Computed values

r2SCAN meta-GGA gives MnCo2B4 in Immm a density of 6.69 g/cm³, an energy above competing phases of 33 meV/atom, a cohesive energy of 5.63 eV/atom and a states at Fermi level of 0.30 per eV per atom.